| Compound | System | Theory | Remark | Quadrupole coupling C_Q of ⁷¹Ga [MHz] | Field-gradient asymmetry η |
|---|---|---|---|---|---|
| amorphous In-Ga oxide (In:Ga = 1:5) | Ga atom (bonded to 5 O; 3.67 Å from the defect) at an O vacancy (charge 0; the missing O was bonded to 3 Ga; nearest metals Ga at 1.5 Å, Ga at 2.0 Å, Ga at 2.1 Å, In at 3.5 Å and Ga at 3.7 Å) | r2SCAN | such values missed their lab check; a learned potential made the glass | 15.4 | 0.89 |